Calculated properties

Within RPBE at r²SCAN's lattice, a B atom occupying a Si lattice site (B_Si) in β-Si₃N₄ [#176] (charge 0, Cs symmetry) is found to have a ⟨d(B–N)⟩ (defect B, 3 neighbors, 84-site cell, 1 k-point) of 1.594 Å.